First-principles data

WC gives aluminum arsenate in P1 (remark: doubtful: it includes the strain energy of another functional's geometry) an energy relative to the C2221 order of 133.2 meV/atom.